Calculated properties

SrScAu [P4/nmm] by r2SCAN meta-GGA => magnetic moment per atom 0.20 Bohr magnetons per atom
C$_3$H$_8$MnN$_2$O$_6$ [Pna2$_1$] by r2SCAN+U+rVV10 => magnetic moment per atom 0.00 Bohr magnetons per atom
YSc$_{14}$Zr [P4/mmm] by r2SCAN meta-GGA => magnetic moment per atom 0.00 Bohr magnetons per atom
Zn2V3O8 [C2/m] by r2SCAN+U => magnetic moment per atom 0.00 Bohr magnetons per atom
CuMg(SeO4)2 [P21/c] by r2SCAN meta-GGA => magnetic moment per atom 0.00 Bohr magnetons per atom
Gd2NiRu3 [R-3m] by r2SCAN meta-GGA => magnetic moment per atom 2.26 Bohr magnetons per atom
Ag$_2$MnGeS$_4$ [I-4] by r2SCAN meta-GGA => magnetic moment per atom 0.00 Bohr magnetons per atom
Eu$_2$MnSbO$_7$ [Imma] by r2SCAN+U => magnetic moment per atom 1.45 Bohr magnetons per atom
NaLi$_2$Ru$_6$O$_{12}$ [P-6] by r2SCAN meta-GGA => magnetic moment per atom 0.04 Bohr magnetons per atom
YbCd3O4 [Cmmm] by r2SCAN meta-GGA => magnetic moment per atom 0.05 Bohr magnetons per atom
BiCrO$_4$ [Fddd] by r2SCAN+U => magnetic moment per atom 0.17 Bohr magnetons per atom
Ti4SnSe8 [R-3m] by r2SCAN meta-GGA => magnetic moment per atom 0.15 Bohr magnetons per atom
Rb$_2$KNpS$_4$ [P2/m] by r2SCAN+rVV10 => magnetic moment per atom 0.00 Bohr magnetons per atom
NaNpTaO6 [P-31c] by r2SCAN meta-GGA => magnetic moment per atom 0.11 Bohr magnetons per atom
Sr$_2$La$_2$MgMnO$_8$ [C2/m] by r2SCAN+U => magnetic moment per atom 0.00 Bohr magnetons per atom
Cr2Rh5Ir [Amm2] by r2SCAN meta-GGA => magnetic moment per atom 0.00 Bohr magnetons per atom
MnFePd$_4$ [Cmmm] by r2SCAN meta-GGA => magnetic moment per atom 0.00 Bohr magnetons per atom
Ag3RuO4 [P-1] by r2SCAN meta-GGA => magnetic moment per atom 0.00 Bohr magnetons per atom
MgVP$_2$O$_7$ [P-1] by r2SCAN+U => magnetic moment per atom 0.27 Bohr magnetons per atom
Sr$_2$Co$_2$Ge$_2$C [C2/m] by r2SCAN meta-GGA => magnetic moment per atom 0.00 Bohr magnetons per atom
Ni$_7$Al [Fm-3m] by r2SCAN meta-GGA => magnetic moment per atom 0.50 Bohr magnetons per atom
TiNbO$_4$ [C2/m] by r2SCAN+U => magnetic moment per atom 0.00 Bohr magnetons per atom
K$_3$Sc$_2$CrSe$_6$ [C2/m] by r2SCAN+rVV10 => magnetic moment per atom 0.25 Bohr magnetons per atom
LiGd$_4$AuO$_8$ [Cmmm] by r2SCAN meta-GGA => magnetic moment per atom 0.00 Bohr magnetons per atom